HgCoC$_4$N$_4$Se$_4$ (P1, #1), S at the N position ($\mathrm{S_{N}}$), 1-in-8 replacement / DFT-r2SCAN / theoretical width of the largest electronic gap close to E$_F$: 0.831 eV / theoretical gap between the highest occupied and lowest unoccupied levels: 0.831 eV